Calculated properties

At the r2SCAN+rVV10 level, HgSeO2F (space group P21/c) shows an atomic volume of 19 Å^3/atom.